DFT results

| Crystal | Space group | System | experiment | Method | Remark | Result |
|---|---|---|---|---|---|---|
| VW | Cmmm | - | - | DFT-LDA | - | frequency of the lowest Γ-point optical mode (negative values denote imaginary frequencies) 224.1 cm^-1 |
| 8H-ZnS | P63mc | - | ZnS (phase not stated): electron mass = 0.28 m_e (at Γ) | r2SCAN meta-GGA | - | average electron effective mass 0.20 m₀ |
| Ni$_3$Cu$_4$ | I4/mmm, #139 | pressure: 8 GPa | - | GGA-PBEsol | - | volume change -3.756 % |
| GeInSbTe4 | - | sheet, on the lattice of GeBiSbTe4 | - | GGA-PBE | doubtful | ionization potential (IP) 5.02 eV |
| K$_3$Ag$_3$Bi$_2$ | P-6m2, #187 | - | - | GGA-PBEsol | - | cell volume per atom 30.4 Å3/atom |
| RbTlBi$_2$O$_4$ | C2, #5 | uniaxial ε_[100] = +2%, ε$_⊥$ = 0 | - | MACE-MPA-0 (machine-learned potential) | - | strain energy 1.499 meV/atom; uniaxial stress σ (positive in tension) 0.605 GPa |
| wurtzite AlP | P63mc | +3% uniaxial strain along [11-20] | unstrained AlP (F-43m): static permittivity = 9.8 (300 K) | GGA-PBEsol | - | static dielectric constant 10.8 |
| CdZnCl$_4$ | C2/m, #12 | (100) in-plane biaxial strain of +2.4%, no out-of-plane cell relaxation | - | PBE+D3(BJ) | - | mean nearest-neighbor separation 2.531 Å; shortest Cd–neighbor distance in the first coordination shell 2.655 Å; maximum first-shell Cd–neighbour separation r$_{max}$ 2.669 Å |
| LaBiAl$_2$O$_6$ | P4/mmm, #123 | - | - | LAK | - | formation enthalpy -2.95 eV/atom |
| InGa$_2$AlO$_6$ | Cm, #8 | +2% equibiaxial strain in (010) | - | MACE-MPA-0 (machine-learned potential) | - | cell volume per atom 11.9 Å3/atom |
| monoclinic ZrO2 | P21/c | -1.6% biaxial strain in the (100) plane | - | GGA-PBE | - | strain energy 7.704 meV/atom; avg. in-plane stress (+ = tension) -6.200 GPa |
| Sc$_2$Al$_3$BN$_6$ | Cm, #8 | - | - | DFT-LDA | - | directionally averaged hole effective mass (harmonic mean) 3.948 m₀ |
| Li2MgTa2O7 | I4/mmm | - | - | SevenNet-l3i5+D3(BJ) (machine-learned potential) | - | formation enthalpy -2.57 eV/atom |
| AuAgIn | R3m | - | - | TPSS | - | density of states N(E) averaged over approximately E$_F$ ± 0.2 eV 0.344 states/eV per atom |
| CoNiTi$_2$O$_6$ | R3, #146 | +2.4% uniaxial strain parallel to [0001] | - | r2SCAN meta-GGA | not the ground state | largest atomic spin magnetic moment 2.526 μ_B; strain energy 3.889 meV/atom; uniaxial stress σ (positive in tension) 5.196 GPa |
| MoC | P63/mmc | on the lattice of MoN | - | DFT-LDA | - | density of states N(E) averaged over approximately E$_F$ ± 0.2 eV 0.334 states/eV per atom |
| AgCuIn | R3m | - | - | GGA-PBEsol | - | calculated energy band gap 0.00 eV |
| CdMgPt4 | P-6 | - | - | GGA-PBEsol | - | density of states N(E) averaged over approximately E$_F$ ± 0.2 eV 0.462 states/eV per atom |
| Pb$_2$HfTiO$_6$ | P4/mmm, #123 | pressure: 20 GPa | - | PBE0 | - | calculated energy band gap 3.45 eV |
| AlTaO$_4$ | I4$_1$/amd, #141 | - | - | r2SCAN meta-GGA | - | calculated minimum direct energy gap 4.423 eV |
| Sn$_2$GeSiO$_8$ | Cmm2, #35 | +1.5% equibiaxial strain in (010) | - | rigid-ion Morse (force field) | - | strain energy 7.729 meV/atom; avg. in-plane stress (+ = tension) 7.740 GPa |
| BiAlS$_3$ | R3c, #161 | pressure: 1.5 GPa | - | GGA-PBEsol | - | volume change -2.284 % |
| Ru$_3$Co$_2$Al$_5$ | P2/m, #10 | - | - | GGA-PBEsol | - | calculated energy band gap 0.00 eV |
| NaScNb$_2$O$_6$ | P4/mmm, #123 | - | - | GGA-PBE | - | a-axis length 3.990 Å; c-axis length 7.926 Å; density 4.604 g/cm³; mean nearest-neighbor separation 2.142 Å |